DFT results

Calculations on thiourea (CH4N2S) (Pnma, #62) with HSE06 yield a calculated E_g^dir of 4.46 eV and a calculated SOC-corrected band gap of 4.42 eV. Calculations on KCdICl2 (Cmcm, #63) with r2SCAN+rVV10 yield a VB1–VB2 splitting of 0.00 eV. With r2SCAN+rVV10 shifted to the HSE06 gap, we obtain for K2TlSbCl6 (R3) a direct absorption onset at α = 1 μm⁻¹ of 3.40 eV, a calculated onset energy in excess of the band gap E_g of 0.00 eV, a direct absorption onset at α = 10 μm⁻¹ of 3.73 eV, a direct absorption coefficient at 589 nm of 0.00 per μm and an ideal PCE at 0.5 μm absorber thickness (direct transitions only) of 1.7 %. With r2SCAN, we obtain for Sr2Au6AlSi (R-3m, #166) a Fermi-level density of states of 0.32 per eV per atom. Calculations on TaCoB (P21/m, #11) with r2SCAN yield a formation enthalpy of -0.59 eV per atom. With r2SCAN, we obtain for CuAgAuZn (I-4m2, #119) a bulk modulus B_0 of 132 GPa. Calculations on Co7Ru (Fm-3m, #225) with r2SCAN yield an avg. Bader vol. (Co) of 11.0 Å³ and an avg. Bader vol. (Ru) of 14.7 Å³. Calculations on KNaIn2Cl8 (I-4, #82) with r2SCAN+rVV10 yield a magnitude of C_Q(Na) of 0.338 MHz and a highest Na NQR frequency of 0.169 MHz. With r2SCAN, we obtain for Ti3Fe2Ru (P4/mmm, #123) an avg. Bader charge (Ti) of 1.32 e, an avg. Bader charge (Fe) of -1.23 e and an avg. Bader charge (Ru) of -1.49 e. Calculations on C17H8Br2O3 (C2/c) with r2SCAN+rVV10 yield an avg. Bader vol. (C) of 10.2 Å³, an avg. Bader vol. (H) of 6.1 Å³, an avg. Bader vol. (O) of 15.3 Å³ and an avg. Bader vol. (Br) of 34.6 Å³. Calculations on CsCmSiS4 (Pnma, #62) with r2SCAN+rVV10 yield a formation enthalpy of -1.64 eV per atom. Calculations on Ba3InO (Pm-3m, #221) with r2SCAN+rVV10 yield a dip position in the reflection spectrum of 400 nm and a reflectivity at the dip of 23 %. With r2SCAN, we obtain for YPd5Ga7 (Imm2, #44) an Y 4d projected DOS at the Fermi level (states/eV per Y atom) of 0.67, a Pd 4d projected DOS at the Fermi level (states/eV per Pd atom) of 0.27, a Ga 4s projected DOS at the Fermi level (states/eV per Ga atom) of 0.043 and a Ga 4p projected DOS at the Fermi level (states/eV per Ga atom) of 0.25. Calculations on VNi4Pt (F-43m, #216) with r2SCAN yield a V 3d projected DOS at the Fermi level (states/eV per V atom) of 0.79, a Ni 3d projected DOS at the Fermi level (states/eV per Ni atom) of 0.54 and a Pt 5d projected DOS at the Fermi level (states/eV per Pt atom) of 0.24. Calculations on MnCO3 (P2/c, #13) with r2SCAN+U yield an electron effective mass at 20° from [101] of 1.0 m_0, an effective mass of electrons along the crystallographic b axis of 1.4 m_0 and an electron effective mass at 7° from [10−1] of 3.6 m_0. Calculations on Ru-99 Moessbauer spectrometry of Y3Ru2Hg (P4/mmm, #123) with r2SCAN yield a Ru isomer shift relative to Ru metal of -0.14 mm/s, an eQV_zz(Ru) of 0.18 mm/s, a principal EFG component V_zz at the Ru site of 2.30 ×10²¹ V/m² and an EFG asymmetry parameter η at the Ru site of 0.00.